First-principles data

A Ni interstitial defect (Ni_i) in wurtzite AlN (space group P6_3mc) (charge +2, 2 unpaired electrons, no free-carrier scattering, 1e20 defects/cm³) was studied in PBEsol (partly with r2SCAN force constants) + T-matrix and Boltzmann transport (remark: the same calculation in r2SCAN missed its lab check on dopants that give free carriers; the defect's scattering is probably a little low; leaves out scattering by the defect's spin or reorientation), where its mean phonon-defect scattering rate from the force-constant change alone (2 THz) equals 0.15 ns⁻¹, its mean phonon-defect scattering rate from the force-constant change alone (3 THz) equals 0.90 ns⁻¹, its mean phonon-defect scattering rate from the force-constant change alone (4 THz) equals 3.2 ns⁻¹, its mean phonon-defect scattering rate from the force-constant change alone (6 THz) equals 69 ns⁻¹, its mean phonon-defect scattering rate from the force-constant change alone (8 THz) equals 110 ns⁻¹ and its mean phonon-defect scattering rate from the force-constant change alone (12 THz) equals 140 ns⁻¹.
cyclo[CCH(O)CH2CH2CCHCH2CH] adsorbed on Rh(211) was studied in r2SCAN+rVV10//rev-vdW-DF2 (remark: the same calculation in rev-vdW-DF2 missed its lab check; the slab's lower magnetic state isn't used), where its formation energy (against H2O(g), CH4(g) and H2(g)) equals 7.59 eV.
Within r2SCAN meta-GGA, O-site F in amorphous In-Ga mixed oxide ([In]:[Ga] = 3:1) (charge +1, as a fluoride ion, with F bonded to In at 2.19 Å, In at 2.21 Å, In at 2.21 Å) (remark: a learned potential made the glass) is found to have a highest harmonic wavenumber of the defect's atoms, with the host held of 380 cm-1 and a Bader charge of that F of -0.79 e.
An O atom (of a hydroxyl; neighbours Ga at 1.96 Å (which has 4 O), Ga at 2.20 Å (5 O), In at 2.37 Å (5 O); H at 0.976 Å; 0.98 Å from the defect) at interstitial H (charge -1; as a hydroxyl; nearest metals Ga at 2.5 Å, Ga at 2.6 Å, In at 2.8 Å, Ga at 3.1 Å and Ga at 3.1 Å) in amorphous In-Ga-Zn-O (In:Ga:Zn = 2:1:1) was studied in r2SCAN ΔSCF (remark: a learned potential made the glass; it may ionize in a larger cell; metals trap two of the electrons, and in HSE06 such forms are almost never as stable as charge +1; includes a lasting rearrangement of the glass; without the cell's charged background, about 0.2 eV higher per unit of positive charge), where its core-level O 1s binding-energy shift (relative to its element's mean in the defect-free film) equals 1.48 eV.